{"compound": "BaMg4Ge2Si", "space_group": "P4/mmm", "method": "PBEsol+D3(BJ)", "remark": "doubtful: it includes the strain energy of another functional's geometry", "formation enthalpy [eV atom⁻¹]": -0.41}